Relaxed structures from a DFT study of these cases:
- interstitial N in TiB2 (P6/mmm)
- a neutral B vacancy in TiB2 (P6/mmm)
- N trapped at a vacancy of B in TiB2 (P6/mmm)
- a neutral Ti vacancy in TiB2 (P6/mmm)
- N trapped at a vacancy of Ti in TiB2 (P6/mmm)
- N migration by the interstitial mechanism in TiB2 (P6/mmm)

They can include metastable forms, forms that only their symmetry keeps from distorting, and reference structures, such as a clean host or a free molecule. Many lattices were held, and may come from another functional. Learned potentials proposed many of the starting structures, and made any amorphous part.

A supercell (128 B, 1 N and 63 Ti atoms), relaxed in r2SCAN:
192
Lattice="12.1089 0 0 -6.0545 10.4866 0 0 0 12.9074" pbc="T T T"
Ti 9.034 0.003 0.001
Ti -1.517 2.641 0
Ti 1.498 2.604 0.001
Ti 4.53 2.615 0
Ti 7.56 2.625 0
Ti -0.003 5.238 0
Ti 3.022 5.24 0
Ti 6.053 5.234 0
Ti 9.08 5.243 0
Ti 4.518 7.819 0
Ti -4.524 7.854 0
Ti -1.519 7.865 0
Ti 1.516 7.865 0
N 4.973 9.852 0.001
Ti -3.051 10.483 0.001
Ti -0.005 10.484 0
B 4.613 9.655 1.468
B 1.491 0.861 1.591
B 4.529 0.872 1.615
B 7.561 0.877 1.619
B -0.007 1.744 1.597
B 3.011 1.738 1.617
B 6.047 1.747 1.615
B 9.079 1.755 1.616
B -0.003 3.492 1.621
B 3.019 3.487 1.615
B 6.05 3.493 1.617
B 9.078 3.5 1.617
B -1.514 4.372 1.619
B 1.508 4.363 1.615
B 4.536 4.363 1.617
B 7.566 4.369 1.617
B -1.513 6.118 1.617
B 1.51 6.111 1.617
B 4.54 6.109 1.619
B 7.569 6.112 1.617
B -3.025 6.99 1.619
B 0 6.991 1.615
B 3.022 6.98 1.62
B 6.059 6.986 1.616
B -3.031 8.739 1.62
B -0.008 8.739 1.616
B 3.012 8.729 1.636
B -4.548 9.608 1.598
B -1.522 9.611 1.615
B 1.502 9.614 1.62
B 10.595 0.95 1.691
B 6.12 8.701 1.692
Ti 0.001 0.001 3.212
Ti 6.049 0.001 3.227
Ti 9.088 0.004 3.204
Ti -1.517 2.644 3.246
Ti 1.507 2.616 3.227
Ti 4.54 2.62 3.231
Ti 7.563 2.624 3.233
Ti -3.026 5.244 3.23
Ti 3.025 5.238 3.229
Ti 6.054 5.239 3.234
Ti 0.002 5.251 3.232
Ti -4.522 7.852 3.247
Ti -1.507 7.863 3.232
Ti 1.521 7.87 3.22
Ti 4.548 7.869 3.202
Ti -3.036 10.485 3.226
B 1.512 0.873 4.838
B 4.54 0.874 4.842
B 7.568 0.875 4.839
B 10.595 0.875 4.84
B -0.001 1.748 4.839
B 3.026 1.747 4.841
B 6.054 1.747 4.842
B 9.082 1.748 4.841
B 0.002 3.498 4.846
B 3.026 3.495 4.841
B 6.052 3.495 4.841
B 9.079 3.498 4.846
B -1.514 4.371 4.845
B 1.515 4.37 4.842
B 4.539 4.37 4.842
B 7.567 4.369 4.845
B -1.512 6.119 4.844
B 1.518 6.119 4.841
B 4.541 6.118 4.838
B 7.568 6.114 4.847
B -3.025 6.991 4.844
B 0.003 6.993 4.841
B 3.031 6.995 4.838
B 6.055 6.991 4.842
B -3.024 8.739 4.845
B 0.004 8.742 4.841
B 3.03 8.741 4.842
B 6.056 8.738 4.84
B -4.541 9.612 4.84
B -1.512 9.614 4.842
B 1.518 9.615 4.837
B 4.542 9.614 4.824
Ti 3.026 0.002 6.454
Ti 6.056 0.001 6.454
Ti 9.086 0.001 6.454
Ti -1.512 2.626 6.454
Ti 1.513 2.62 6.454
Ti 4.539 2.622 6.454
Ti 7.566 2.619 6.454
Ti -3.028 5.245 6.454
Ti 0.004 5.246 6.454
Ti 3.028 5.244 6.454
Ti 6.052 5.242 6.454
Ti -4.537 7.865 6.454
Ti -1.51 7.867 6.454
Ti 1.516 7.866 6.454
Ti 4.544 7.871 6.454
Ti 6.051 10.484 6.454
B 1.512 0.873 8.07
B 4.539 0.874 8.067
B 7.568 0.875 8.069
B 10.595 0.875 8.068
B -0.001 1.748 8.069
B 3.026 1.747 8.068
B 6.054 1.747 8.066
B 9.082 1.748 8.067
B 0.002 3.498 8.063
B 3.026 3.495 8.067
B 6.052 3.495 8.067
B 9.079 3.498 8.062
B -1.514 4.371 8.064
B 1.515 4.37 8.066
B 4.539 4.37 8.066
B 7.567 4.369 8.063
B -1.512 6.119 8.065
B 1.518 6.119 8.067
B 4.541 6.118 8.07
B 7.568 6.114 8.062
B -3.025 6.991 8.064
B 0.003 6.993 8.068
B 3.031 6.995 8.071
B 6.055 6.991 8.066
B -3.024 8.739 8.063
B 0.004 8.742 8.067
B 3.03 8.741 8.066
B 6.056 8.738 8.068
B -4.541 9.612 8.069
B -1.512 9.614 8.066
B 1.518 9.615 8.071
B 4.542 9.614 8.085
Ti 0 0.001 9.697
Ti 6.049 0.001 9.681
Ti 9.088 0.004 9.705
Ti -1.517 2.643 9.662
Ti 1.507 2.616 9.682
Ti 4.54 2.62 9.678
Ti 7.563 2.624 9.675
Ti -3.026 5.244 9.678
Ti 3.025 5.238 9.68
Ti 6.054 5.239 9.675
Ti 0.002 5.251 9.677
Ti -4.523 7.852 9.661
Ti -1.507 7.863 9.676
Ti 1.521 7.87 9.688
Ti 4.548 7.869 9.707
Ti -3.036 10.485 9.682
B 10.595 0.95 11.217
B 6.119 8.701 11.216
B 1.491 0.861 11.318
B 4.529 0.872 11.294
B 7.561 0.877 11.289
B -0.009 1.743 11.312
B 3.011 1.738 11.292
B 6.047 1.747 11.293
B 9.079 1.755 11.292
B -0.003 3.492 11.288
B 3.019 3.487 11.294
B 6.05 3.493 11.292
B 9.078 3.5 11.291
B -1.514 4.372 11.29
B 1.508 4.363 11.293
B 4.536 4.363 11.292
B 7.566 4.369 11.291
B -1.513 6.118 11.292
B 1.509 6.111 11.292
B 4.54 6.109 11.289
B 7.569 6.112 11.291
B -3.025 6.99 11.289
B 0 6.991 11.293
B 3.022 6.98 11.288
B 6.059 6.986 11.292
B -3.031 8.738 11.288
B -0.008 8.739 11.292
B 3.012 8.73 11.273
B -4.549 9.607 11.311
B -1.522 9.611 11.294
B 1.502 9.614 11.288
B 4.614 9.656 11.441

A supercell (128 B, 1 N and 63 Ti atoms), relaxed in r2SCAN:
192
Lattice="12.1089 0 0 -6.0545 10.4866 0 0 0 12.9074" pbc="T T T"
Ti 2.982 0.003 0.006
Ti 6.048 0.002 0.001
Ti 9.098 0.005 0.004
Ti 4.537 2.625 0
Ti 7.57 2.621 -0.001
Ti -3.025 5.24 0
Ti 6.056 5.252 0.002
Ti -4.544 7.876 0.007
Ti -1.518 7.867 0
Ti 1.519 7.87 0.001
Ti 4.554 7.886 0.001
N 0.668 0.916 0.377
B 1.53 0.834 1.647
B 4.543 0.871 1.616
B 7.563 0.872 1.614
B 10.553 0.854 1.643
B -0.02 1.697 1.57
B 6.053 1.747 1.613
B 9.072 1.743 1.624
B 3.046 1.762 1.642
B 0.01 3.488 1.61
B 3.036 3.507 1.621
B 6.054 3.495 1.614
B 9.081 3.49 1.612
B -1.51 4.359 1.609
B 1.519 4.377 1.616
B 4.546 4.376 1.616
B 7.567 4.367 1.615
B -1.51 6.109 1.611
B 1.518 6.121 1.613
B 4.546 6.125 1.614
B 7.567 6.116 1.616
B -3.024 6.981 1.616
B 0.001 6.989 1.612
B 3.032 6.998 1.613
B 6.057 6.999 1.622
B -3.023 8.722 1.628
B 0 8.736 1.614
B 3.036 8.744 1.619
B 6.059 8.75 1.613
B -1.517 9.61 1.611
B 1.516 9.611 1.614
B 4.553 9.622 1.607
B -4.531 9.545 1.684
Ti 1.519 2.627 3.232
Ti 4.537 2.618 3.226
Ti 7.561 2.62 3.231
Ti 10.588 2.61 3.221
Ti 0.002 5.232 3.223
Ti 3.033 5.25 3.23
Ti 6.054 5.236 3.232
Ti 9.083 5.233 3.226
Ti 7.572 7.843 3.246
Ti -1.508 7.854 3.231
Ti 1.51 7.86 3.231
Ti 4.541 7.862 3.233
Ti -3.027 10.471 3.225
Ti -0.002 10.481 3.226
Ti 3.02 10.48 3.237
Ti 6.04 10.458 3.258
B 1.513 0.868 4.839
B 4.539 0.869 4.839
B 7.564 0.871 4.843
B 10.591 0.869 4.845
B -0.002 1.742 4.836
B 3.026 1.743 4.844
B 6.052 1.743 4.841
B 9.078 1.744 4.841
B -0.001 3.49 4.842
B 3.028 3.492 4.841
B 6.054 3.493 4.842
B 9.08 3.491 4.84
B -1.513 4.362 4.837
B 1.513 4.366 4.84
B 4.539 4.366 4.843
B 7.568 4.364 4.843
B -1.513 6.11 4.84
B 1.513 6.112 4.841
B 4.54 6.113 4.844
B 7.569 6.11 4.845
B -3.024 6.982 4.845
B 0.001 6.987 4.84
B 3.026 6.987 4.842
B 6.053 6.983 4.848
B -3.025 8.731 4.844
B 0 8.734 4.843
B 3.024 8.733 4.845
B 6.053 8.73 4.848
B -4.54 9.605 4.848
B -1.512 9.606 4.842
B 1.511 9.609 4.843
B 4.537 9.606 4.846
Ti 1.512 2.618 6.447
Ti 10.593 2.619 6.45
Ti 4.541 2.62 6.453
Ti 7.566 2.618 6.452
Ti -3.026 5.24 6.453
Ti 0 5.242 6.452
Ti 3.027 5.243 6.453
Ti 6.053 5.24 6.455
Ti -1.513 7.861 6.453
Ti 1.513 7.862 6.454
Ti 4.54 7.863 6.457
Ti 7.567 7.859 6.458
Ti -3.027 10.482 6.451
Ti -0.001 10.485 6.454
Ti 3.024 10.482 6.457
Ti 6.054 10.485 6.453
B 1.514 0.873 8.061
B 4.542 0.873 8.063
B 7.566 0.873 8.068
B 10.594 0.874 8.067
B -0.002 1.748 8.059
B 3.028 1.747 8.061
B 6.053 1.746 8.065
B 9.078 1.747 8.063
B -0.001 3.497 8.06
B 3.028 3.496 8.061
B 6.054 3.495 8.067
B 9.079 3.496 8.063
B -1.516 4.371 8.06
B 1.513 4.371 8.06
B 4.54 4.37 8.066
B 7.567 4.368 8.065
B -1.515 6.117 8.064
B 1.514 6.117 8.066
B 4.541 6.118 8.068
B 7.568 6.116 8.067
B -3.027 6.99 8.067
B 0 6.991 8.066
B 3.027 6.992 8.068
B 6.054 6.99 8.069
B -3.027 8.736 8.065
B -0.001 8.738 8.066
B 3.027 8.739 8.069
B 6.054 8.738 8.071
B -4.541 9.612 8.066
B -1.513 9.611 8.064
B 1.513 9.612 8.068
B 4.54 9.613 8.07
Ti 0 0.002 9.683
Ti 6.056 0 9.683
Ti 9.084 0.001 9.683
Ti 1.515 2.629 9.667
Ti 4.54 2.622 9.679
Ti 7.56 2.624 9.678
Ti 10.582 2.63 9.661
Ti -3.03 5.247 9.681
Ti -0.001 5.249 9.674
Ti 6.054 5.241 9.678
Ti 3.032 5.252 9.675
Ti -4.541 7.867 9.681
Ti -1.51 7.863 9.679
Ti 1.511 7.866 9.678
Ti 4.542 7.868 9.684
Ti -3.018 10.481 9.666
B 1.512 0.868 11.201
B -0.021 1.76 11.187
B 4.533 0.873 11.295
B 7.569 0.875 11.295
B 10.605 0.877 11.296
B 3.014 1.746 11.279
B 6.05 1.748 11.295
B 9.083 1.747 11.283
B -0.001 3.488 11.28
B 3.03 3.504 11.274
B 6.053 3.497 11.294
B 9.079 3.495 11.289
B -1.514 4.369 11.288
B 1.515 4.377 11.274
B 4.543 4.376 11.29
B 7.566 4.373 11.292
B -1.514 6.118 11.293
B 1.516 6.124 11.29
B 4.545 6.127 11.295
B 7.566 6.123 11.295
B -3.029 6.995 11.295
B 0 6.993 11.293
B 3.032 7 11.294
B 6.057 7.007 11.293
B -3.033 8.742 11.288
B 0 8.741 11.295
B 3.039 8.75 11.293
B 6.059 8.761 11.319
B -4.545 9.614 11.28
B -1.519 9.613 11.295
B 1.518 9.615 11.296
B 4.557 9.628 11.319
Ti 10.58 2.615 12.896
Ti 1.537 2.655 12.902
Ti 0.004 5.243 12.905
Ti 3.032 5.25 12.906

A supercell (128 B, 1 N and 63 Ti atoms), relaxed in r2SCAN:
192
Lattice="12.1089 0 0 -6.0545 10.4866 0 0 0 12.9074" pbc="T T T"
Ti 9.075 0 0.008
Ti 7.562 2.623 0.003
Ti 10.584 2.617 0.028
Ti -3.025 5.243 0.004
Ti 0.004 5.246 0.004
Ti 3.035 5.26 -0.001
Ti 6.055 5.253 0
Ti 1.518 7.871 0.002
Ti 4.548 7.883 0
N 0.325 1.197 0.198
B 1.424 0.825 1.43
B 4.519 0.874 1.602
B 7.548 0.875 1.619
B -0.079 1.749 1.589
B 2.992 1.747 1.581
B 6.038 1.749 1.613
B 9.051 1.747 1.632
B 3.031 3.507 1.617
B 6.049 3.499 1.615
B 9.072 3.499 1.618
B -1.527 4.384 1.624
B 1.518 4.391 1.625
B 4.541 4.378 1.615
B 7.561 4.374 1.616
B -1.521 6.125 1.617
B 1.515 6.131 1.62
B 4.543 6.128 1.615
B 7.562 6.125 1.614
B -3.033 6.997 1.613
B -0.003 6.995 1.617
B 3.029 7.003 1.618
B 6.051 7.006 1.616
B -3.034 8.741 1.613
B -0.005 8.74 1.615
B 3.028 8.747 1.622
B 6.05 8.759 1.591
B -4.551 9.595 1.594
B -1.519 9.612 1.611
B 1.508 9.613 1.619
B 4.541 9.628 1.599
B 10.51 0.849 1.691
B -0.009 3.533 1.65
Ti 6.039 -0.001 3.226
Ti 1.503 2.618 3.199
Ti 4.524 2.618 3.221
Ti 7.55 2.624 3.233
Ti 10.576 2.621 3.22
Ti -0.006 5.242 3.227
Ti 6.049 5.243 3.231
Ti 9.072 5.248 3.228
Ti 3.027 5.251 3.23
Ti -1.517 7.864 3.229
Ti 1.504 7.863 3.232
Ti 4.538 7.873 3.229
Ti 7.56 7.872 3.225
Ti -3.03 10.477 3.221
Ti 3.002 10.481 3.245
Ti 6.039 10.477 3.225
B 1.507 0.873 4.821
B 4.531 0.873 4.836
B 7.556 0.875 4.845
B 10.587 0.874 4.843
B -0.008 1.746 4.829
B 3.019 1.747 4.838
B 6.045 1.747 4.841
B 9.072 1.748 4.845
B -0.005 3.493 4.842
B 3.02 3.493 4.834
B 6.047 3.496 4.84
B 9.073 3.496 4.843
B -1.519 4.367 4.841
B 1.507 4.366 4.838
B 4.534 4.368 4.84
B 7.562 4.37 4.843
B -1.519 6.115 4.841
B 1.51 6.114 4.842
B 4.537 6.117 4.841
B 7.564 6.118 4.842
B -3.031 6.99 4.841
B -0.004 6.99 4.843
B 3.023 6.991 4.844
B 6.05 6.991 4.841
B -3.033 8.738 4.837
B -0.007 8.738 4.842
B 3.021 8.736 4.847
B 6.049 8.739 4.838
B -4.546 9.612 4.838
B -1.521 9.612 4.838
B 1.506 9.612 4.845
B 4.534 9.613 4.842
Ti -3.03 10.484 6.447
Ti -0.001 0.003 6.453
Ti 6.051 -0.001 6.452
Ti 1.507 2.615 6.45
Ti 4.536 2.622 6.452
Ti 7.566 2.622 6.455
Ti 10.594 2.617 6.457
Ti -0.002 5.239 6.454
Ti 3.025 5.242 6.454
Ti 6.051 5.243 6.454
Ti 9.08 5.241 6.455
Ti -1.516 7.86 6.452
Ti 1.511 7.862 6.455
Ti 4.54 7.866 6.456
Ti 7.564 7.864 6.455
Ti 3.024 10.484 6.457
B 1.516 0.871 8.063
B 4.545 0.873 8.057
B 7.569 0.873 8.066
B 10.597 0.872 8.072
B 0.001 1.744 8.088
B 3.028 1.746 8.064
B 6.056 1.746 8.063
B 9.084 1.746 8.072
B 0.001 3.49 8.067
B 3.028 3.493 8.066
B 6.055 3.495 8.065
B 9.084 3.492 8.072
B -1.512 4.362 8.074
B 1.513 4.363 8.069
B 4.541 4.369 8.065
B 7.57 4.367 8.067
B -1.513 6.11 8.067
B 1.515 6.112 8.068
B 4.542 6.118 8.067
B 7.569 6.116 8.067
B -3.026 6.986 8.067
B 0.001 6.986 8.068
B 3.028 6.99 8.068
B 6.055 6.991 8.068
B -3.025 8.733 8.059
B 0.001 8.735 8.064
B 3.028 8.738 8.068
B 6.056 8.739 8.072
B -4.54 9.611 8.069
B -1.511 9.609 8.06
B 1.514 9.611 8.067
B 4.543 9.614 8.075
Ti 0.004 0 9.707
Ti 1.517 2.613 9.701
Ti 4.549 2.623 9.671
Ti 7.57 2.622 9.68
Ti 10.596 2.614 9.7
Ti -3.024 5.239 9.685
Ti 0.002 5.228 9.69
Ti 3.033 5.248 9.676
Ti 6.058 5.242 9.677
Ti -4.54 7.866 9.681
Ti -1.504 7.853 9.675
Ti 1.513 7.86 9.677
Ti 4.547 7.871 9.684
Ti -3.002 10.473 9.654
Ti 0.008 10.484 9.677
Ti 3.028 10.485 9.681
B 1.595 0.827 11.172
B 10.567 0.849 11.281
B 4.554 0.873 11.281
B 7.57 0.874 11.294
B 3.041 1.745 11.282
B 6.06 1.748 11.29
B 9.084 1.744 11.297
B 0.014 3.476 11.309
B 3.043 3.506 11.275
B 6.059 3.498 11.29
B 9.084 3.491 11.3
B -1.507 4.356 11.306
B 1.523 4.379 11.281
B 4.551 4.378 11.287
B 7.57 4.372 11.295
B -1.509 6.11 11.296
B 1.52 6.124 11.291
B 4.548 6.128 11.291
B 7.569 6.121 11.293
B -3.022 6.988 11.293
B 0.003 6.988 11.293
B 3.033 6.999 11.294
B 6.059 7.006 11.291
B -3.019 8.73 11.279
B 0.006 8.736 11.289
B 3.036 8.744 11.293
B 6.061 8.759 11.324
B -4.527 9.611 11.301
B -1.505 9.607 11.282
B 1.519 9.612 11.293
B 4.551 9.62 11.327
B 0.038 1.6 11.534
Ti 6.051 0 12.906
Ti 4.546 2.63 12.903
Ti 1.58 2.728 12.901
Ti -4.545 7.878 12.904
Ti -1.512 7.865 12.904
Ti -2.993 10.462 12.88
